First-principles data

Compound	Symmetry	Theory	E_form [eV/atom]
TiZr2SiO8	I-4	PBEsol	-3.29